HSE06-D3(BJ)//r2SCAN+rVV10 predicts that the etch step *In + *OH + HF(g) + HF(g) → *In-F + HF(g) + H2O(g) (HF turning OH into H2O, with a second HF as the proton's relay) on bixbyite-phase In2O3(111) after hydroxylation, with 3.4 μ-OH per nm² (1.78 nm² surface cell) (remark: not checked against measurements; includes a rearrangement after desorption) has a desorption energy of both gaseous products of 1.87 eV.